DFT results

Calculations on Ca3Pd4 (R-3) with r2SCAN yield an elastic constant (C15) of 3.2 GPa.

With r2SCAN, we obtain for LaMg2Ir2 (I4/mmm) an elastic constant (C11) of 144 GPa, an elastic constant (C12) of 47.3 GPa, an elastic constant (C13) of 81.0 GPa, an elastic constant (C33) of 166 GPa, an elastic constant (C44) of 7.6 GPa and an elastic constant (C66) of 35.6 GPa.

With r2SCAN, we obtain for Sc3Mg2Ni2 (Cmmm) an elastic constant (C11) of 88.9 GPa, an elastic constant (C12) of 57.8 GPa, an elastic constant (C13) of 61.4 GPa, an elastic constant (C22) of 75.0 GPa, an elastic constant (C23) of 45.2 GPa and an elastic constant (C33) of 99.1 GPa.

Calculations on BrI₂NbO (C2, #5) with r2SCAN+rVV10 yield an elastic constant (C44) of 10.7 GPa, an elastic constant (C55) of 5.7 GPa, an elastic constant (C66) of 8.7 GPa, an elastic constant (C15) of 0.6 GPa, an elastic constant (C25) of 0.4 GPa and an elastic constant (C35) of 0.3 GPa.

With r2SCAN+U+rVV10, we obtain for C8H16CoO12 (P-1) an elastic constant (C44) of 13.0 GPa, an elastic constant (C55) of 10.3 GPa, an elastic constant (C66) of 5.4 GPa, an elastic constant (C14) of -0.1 GPa, an elastic constant (C15) of 2.0 GPa and an elastic constant (C16) of -0.5 GPa.

With r2SCAN, we obtain for Na(H3PO4)(H2PO4) (P21/c) an elastic constant (C44) of 13.5 GPa, an elastic constant (C55) of 11.6 GPa, an elastic constant (C66) of 12.5 GPa, an elastic constant (C15) of 2.7 GPa, an elastic constant (C25) of -1.2 GPa and an elastic constant (C35) of -5.2 GPa.

Calculations on C₂₀H₁₄N₂ (P1̄, #2) with r2SCAN+rVV10 yield an elastic constant (C11) of 22.3 GPa, an elastic constant (C12) of 19.3 GPa, an elastic constant (C13) of 10.5 GPa, an elastic constant (C22) of 29.4 GPa, an elastic constant (C23) of 8.4 GPa and an elastic constant (C33) of 13.3 GPa.

With r2SCAN, we obtain for neodymium iodate (P2₁/c, #14) an elastic constant (C44) of 26.8 GPa, an elastic constant (C55) of 33.2 GPa, an elastic constant (C66) of 18.2 GPa, an elastic constant (C15) of 7.0 GPa, an elastic constant (C25) of 0.9 GPa and an elastic constant (C35) of 1.4 GPa.

Calculations on NH4ZnBP2O8 (P-1) with r2SCAN yield an elastic constant (C11) of 89.7 GPa, an elastic constant (C12) of 24.3 GPa, an elastic constant (C13) of 29.6 GPa, an elastic constant (C22) of 70.9 GPa, an elastic constant (C23) of 43.2 GPa and an elastic constant (C33) of 67.1 GPa.

With r2SCAN, we obtain for ordered In₄.₅Ga₀.₅Sn (Pmmm, #47) an elastic constant (C11) of 51.2 GPa, an elastic constant (C12) of 39.9 GPa, an elastic constant (C13) of 39.9 GPa, an elastic constant (C22) of 51.1 GPa, an elastic constant (C23) of 35.5 GPa and an elastic constant (C33) of 63.4 GPa.

With r2SCAN, we obtain for Au₂InLaSi (P4/nmm, #129) an elastic constant (C11) of 155 GPa, an elastic constant (C12) of 50.4 GPa, an elastic constant (C13) of 88.2 GPa, an elastic constant (C33) of 145 GPa, an elastic constant (C44) of 54.7 GPa and an elastic constant (C66) of 40.0 GPa.

Calculations on Cu₃O₆Pt (R3, #146) with r2SCAN yield an elastic constant (C15) of 18.6 GPa.

With r2SCAN, we obtain for SrSc2S4 (Pnma) an elastic constant (C44) of 50.6 GPa, an elastic constant (C55) of 36.2 GPa and an elastic constant (C66) of 40.1 GPa.

With r2SCAN+rVV10, we obtain for Ba₃FSi (C2/m, #12) an elastic constant (C11) of 21.9 GPa, an elastic constant (C12) of 11.5 GPa, an elastic constant (C13) of 9.2 GPa, an elastic constant (C22) of 47.7 GPa, an elastic constant (C23) of 12.4 GPa and an elastic constant (C33) of 32.6 GPa.

Calculations on C₂₂H₃₂S₄ (P1̄, #2) with r2SCAN+rVV10 yield an elastic constant (C24) of 0.5 GPa, an elastic constant (C25) of 0.8 GPa, an elastic constant (C26) of -0.4 GPa, an elastic constant (C34) of 1.4 GPa, an elastic constant (C35) of 10.6 GPa and an elastic constant (C36) of 2.0 GPa.

Calculations on C₁₂H₄N₂S₂ (P1̄, #2) with r2SCAN+rVV10 yield an elastic constant (C11) of 19.1 GPa, an elastic constant (C12) of 9.3 GPa, an elastic constant (C13) of 4.4 GPa, an elastic constant (C22) of 23.5 GPa, an elastic constant (C23) of 4.6 GPa and an elastic constant (C33) of 41.6 GPa.

Calculations on N₄O₈Zr₇ (P1, #1) with r2SCAN yield an elastic constant (C45) of -11.6 GPa, an elastic constant (C46) of -3.6 GPa and an elastic constant (C56) of 2.0 GPa.

Calculations on Ag₅Au₄Pt (P4/mmm, #123) with r2SCAN yield an elastic constant (C11) of 199 GPa, an elastic constant (C12) of 95.0 GPa, an elastic constant (C13) of 119 GPa, an elastic constant (C33) of 161 GPa, an elastic constant (C44) of 41.0 GPa and an elastic constant (C66) of 16.3 GPa.

Calculations on ordered NbW₀.₈Mo₀.₂ (P4/mmm, #123) with r2SCAN yield an elastic constant (C11) of 394 GPa, an elastic constant (C12) of 163 GPa, an elastic constant (C13) of 164 GPa, an elastic constant (C33) of 390 GPa, an elastic constant (C44) of 59.7 GPa and an elastic constant (C66) of 60.0 GPa.

Calculations on Zr2TiNiIr2Al3 (Amm2) with r2SCAN yield an elastic constant (C44) of 81.2 GPa, an elastic constant (C55) of 105 GPa and an elastic constant (C66) of 112 GPa.

Calculations on BaBi₃Pt (Pmn2₁, #31) with r2SCAN+rVV10 yield an elastic constant (C44) of 19.6 GPa, an elastic constant (C55) of 9.8 GPa and an elastic constant (C66) of 9.8 GPa.

Calculations on F₃Na₂O₄SV (P1̄, #2) with r2SCAN+U yield an elastic constant (C44) of 37.6 GPa, an elastic constant (C55) of 24.9 GPa, an elastic constant (C66) of 21.1 GPa, an elastic constant (C14) of 3.0 GPa, an elastic constant (C15) of 7.2 GPa and an elastic constant (C16) of -1.6 GPa.

With r2SCAN, we obtain for LiSe₂Zr (P3̄m1, #164) an elastic constant (C11) of 123 GPa, an elastic constant (C12) of 34.7 GPa, an elastic constant (C13) of 24.8 GPa, an elastic constant (C33) of 96.1 GPa, an elastic constant (C44) of 32.8 GPa and an elastic constant (C14) of 6.0 GPa.

Calculations on B₂Ca₂PdPt₆Sr (R3̄m, #166) with r2SCAN yield an elastic constant (C11) of 252 GPa, an elastic constant (C12) of 94.4 GPa, an elastic constant (C13) of 83.0 GPa, an elastic constant (C33) of 254 GPa, an elastic constant (C44) of 43.4 GPa and an elastic constant (C14) of 6.5 GPa.